Formula; System; Functional; Remark; Infrared intensity per cell for polarization perpendicular to the surface [km/mol]
SiO2(101) (α-cristobalite, 4.9 single silanols/nm²); "band of the antisymmetric C-H stretch of CH3 bonded to Si (6 modes per cell) at the reacting site before the step O-SiMe3* + Si2Cl6 → O-Si(SiCl3)Cl2* + SiMe3Cl (earlier: SiMe3(NMe2) binds at O-H and loses NMe2 as HNMe2; SiCl3 = trichlorosilyl), cell area 1.6 nm²"; r2SCAN+rVV10; not checked against measurements; 17